DFT results

WC run on BC15, sheet, middle pair (remark: doubtful) finished: vacuum work function = 5.32 eV
DFT (PBE) run on monoclinic CoNi4Si10 (1 0 0) surface [C2/m], 11.0 Å film finished: vacuum work function = 4.78 eV
DFT (PBEsol) run on tetragonal WAlAs (1 1 0) surface [I4mm], 7.0 Å film finished: vacuum work function = 4.19 eV
DFT (PBE) run on ZrNCl, Se substituting for Cl in a sheet, 1 in 8 (remark: doubtful) finished: vacuum work function = 6.55 eV
DFT (PBE) run on In2AuSb3 [Imm2], (010) surface, 14.0 Å film finished: vacuum work function = 4.61 eV
DFT (PBE) run on HfTiSbP [P63mc], (11-20) surface, 9.3 Å film finished: vacuum work function = 4.18 eV
DFT (r2SCAN) run on FeNiB2 [Pmn21], (100) surface, 6.1 Å film (remark: doubtful) finished: vacuum work function = 5.13 eV
DFT (PBE) run on AsSbSTe2, neutral Sb_Te defect (3-fold site) in a sheet, under +1.6% of biaxial strain in its plane, 35-atom cell (remark: doubtful) finished: vacuum work function = 5.70 eV
DFT (PBEsol) run on Ga [Cmce], (001) surface, 11.6 Å film finished: vacuum work function = 4.18 eV [measured: Ga (Cmce): work function 4.35 eV (polycrystal, 273 K, photoemission)]
DFT (PBE) run on TaNb2C3 [P-3m1], (10-10) surface, 8.2 Å film finished: vacuum work function = 4.13 eV
DFT (PBE) run on RhCo [R-3m], (10-10) surface, 3.8 Å film finished: vacuum work function = 4.71 eV
DFT (LDA) run on cubic ReSTe (0 0 1) surface [F-43m], 15.3 Å film finished: vacuum work function = 4.99 eV
DFT (PBEsol) run on rhombohedral WRu (11-20) surface [R-3m], 8.3 Å film finished: vacuum work function = 4.34 eV
PBE+D3 run on CuSe [F-43m], (110) surface, 9.6 Å film finished: vacuum work function = 5.61 eV
WC run on orthorhombic CoNi2Cu (1 1 0) surface [Pmm2], 4.0 Å film finished: vacuum work function = 5.08 eV
optB88-vdW run on AlAs (aluminum arsenide), (001) film, about 8 Å thick, with Ga for the outermost Al finished: vacuum work function = 4.96 eV
DFT (PBEsol) run on CeTe (cerium monotelluride), (001) film, about 12 Å thick, with N for the outermost Te finished: vacuum work function = 1.82 eV
DFT (PBEsol) run on PtNiSi2 [Pmc21], (010) surface, 11.7 Å film finished: vacuum work function = 4.79 eV
DFT (PBEsol) run on tetragonal SrPd2As2 (1 0 0) surface [P4/nmm], 4.4 Å film finished: vacuum work function = 3.97 eV
r²SCAN+SOC run on beta-tin-type indium antimonide (1 0 0) surface, 8.7 Å film finished: vacuum work function = 4.38 eV [measured: InSb (F-43m): work function 4.77 eV (300 K, photoelectric emission)]
PBE+D3(BJ) run on rhombohedral AuBiAsCl [R3m], sheet, 1 layer (remark: doubtful) finished: vacuum work function = 5.01 eV
r²SCAN+rVV10 run on hexagonal Ni2SbTe2 [P63/mmc], sheet, 1 layer finished: vacuum work function = 4.88 eV
DFT (PBE) run on bcc niobium (0 0 1) surface, 14.7 Å film finished: vacuum work function = 3.61 eV [measured: work function 4.02 eV (bcc, single crystal, (001) face)]
DFT (PBE) run on cubic CaSr3 (1 1 1) surface [Pm-3m], 10.2 Å film finished: vacuum work function = 2.63 eV